Simulation summary

monoclinic HfO₂, nearest-neighbor Al_Hf–Cuᵢ pair, charge +3, spin 1/2, about C1 symmetry, nucleus: Cu with 5 O at 1.80 to 2.36 Å, 1 Al at 2.53 Å and 1 Hf at 2.68 Å, part of the defect, 3.24 Å from the atom with the most spin by r2SCAN on HSE06 geometries -> net spin on the atom (in its Voronoi cell) 0.001 electrons
surface reaction *HCl → *Cl + *H on the Ir(111) surface already carrying 7.8 chlorine atoms per nm², surface cell area 1.03 nm² by rev-vdW-DF2 (remark: this method missed its lab check on clean surfaces' barriers; the search may have missed a lower arrangement of the layer; it binds differently on the clean surface) -> energy of the transition state less that on the clean surface, both relative to the gas 0.68 eV